DFT results

Formula; Space group; Theory; DOS within ~0.2 eV of E_F [states/eV per atom]; ⟨v_F⟩ [10⁵ m/s]
ZrHf3; Pmm2, no. 25; DFT (PBEsol); 0.826; 3.274